Crystal	Case	Functional	Remark	Initial-state In 1s binding-energy shift (relative to its element's mean in the defect-free film) [eV]	Initial-state In 1s binding-energy shift (relative to the same atom without the defect) [eV]
a-InGaZnO4 cooled at a rate of 270 × 10¹² K/s	In atom (bonded to 5 O; to 6 O without the defect; 2.42 Å from the defect) at an O vacancy (charge 0; the missing O was bonded to 2 In and 1 Zn; nearest metals Zn at 1.7 Å, In at 1.9 Å, In at 2.4 Å, Zn at 2.9 Å and Zn at 3.1 Å)	DFT-r2SCAN	not checked against measurements; a learned potential made the glass; with the core hole its sign may differ	0.37	0.53